Simulation summary

(211)-oriented sulvanite-type Cu3VTe4 surface [P-43m] by r2SCAN+rVV10 (remark: may be polar) -> surface energy 0.72 J/m²
(001)-oriented Al2VO5 surface [Cmcm] by r2SCAN+U+rVV10 -> surface energy 1.23 J/m²
(110)-oriented orthorhombic Mn3V2O8 surface by r2SCAN+U -> surface energy 0.81 J/m²
(101)-oriented Cr2GeO6 surface [P42/mnm] by r2SCAN -> surface energy 1.29 J/m²
(001)-oriented Ta5Au surface [Cmmm] by PBEsol -> surface energy 2.55 J/m²
SrSn(PO4)2 [C2/m], (001) surface by r2SCAN+rVV10 -> surface energy 0.96 J/m²
(100)-oriented Ce5Zr3O16 surface [C222] by r2SCAN -> surface energy 1.61 J/m²
(210)-oriented YPtAl surface [Pnma] by r2SCAN -> surface energy 1.38 J/m²
CdAlAsSe [R3m], (11-20) surface by r2SCAN+rVV10 -> surface energy 0.23 J/m²
(101)-oriented TaFeSi surface [Pnma] by r2SCAN -> surface energy 2.88 J/m²
Bi2(SeO3)2(SeO4) [C2/c], (31-1) surface plane by r2SCAN+rVV10 (remark: perhaps lowered by a distortion) -> surface energy 0.44 J/m²
(10-11)-oriented Hf3NbMn8 surface [P3m1] by r2SCAN -> surface energy 2.28 J/m²
(11-21)-oriented ScPt2B surface [P6222] by r2SCAN -> surface energy 1.86 J/m²
Zr2TaGe2 [P4/mbm], (201) surface by r2SCAN -> surface energy 1.98 J/m²
PmAg2Cd [Fm-3m], (211) surface by r2SCAN -> surface energy 1.02 J/m²
(110)-oriented cubic Pb2ScTaO6 surface by r2SCAN -> surface energy 1.06 J/m²
Y2IrO6 [P212121], (001) surface by r2SCAN -> surface energy 1.28 J/m²
(001)-oriented BaPd2As2 surface [P4/mmm] by r2SCAN -> surface energy 0.62 J/m²
YPdAl [Pnma], (112) surface by r2SCAN -> surface energy 1.39 J/m²
(010)-oriented Gd3BiTa12O36 surface [Cm] by r2SCAN -> surface energy 1.27 J/m²
(312)-oriented Ti2Ge surface [I4/mcm] by r2SCAN -> surface energy 2.04 J/m²
Y16Al15RuO48 [P-1], (120) surface by r2SCAN -> surface energy 1.67 J/m²
(01-13)-oriented Hf2N2S surface [P-3m1] by r2SCAN+rVV10 -> surface energy 1.62 J/m²
K3Mo2Cl9 [P63/m], (11-20) surface by r2SCAN+U+rVV10 -> surface energy 0.20 J/m²
CdNi4O8 [R-3m], (0001) surface by r2SCAN -> surface energy 0.87 J/m²
(11-20)-oriented Mn2Al5 surface [P63/mmc] by r2SCAN -> surface energy 1.52 J/m²
(010)-oriented B33 ZrNi surface, NSP calculation by r2SCAN -> surface energy 1.64 J/m²
(111)-oriented Sc2GeSe4 surface [Fd-3m] by r2SCAN -> surface energy 0.47 J/m²
ScIn [P4/mmm], (101) surface by r2SCAN+rVV10 -> surface energy 1.28 J/m²
(210)-oriented Ti3Zn2N surface [P4132] by r2SCAN+rVV10 -> surface energy 2.45 J/m²
(001)-oriented Cd4GeSe6 surface [Cc] by r2SCAN+rVV10 -> surface energy 0.47 J/m²
AgMg2InS4 [Pmn21], (120) surface by r2SCAN -> surface energy 0.53 J/m²